Computed values

Q: What does r²SCAN give for Cr2Mo2C3 (C2/m)?
A: The mean distance from the Mo site to its 5 nearest neighbours is 2.156 Å.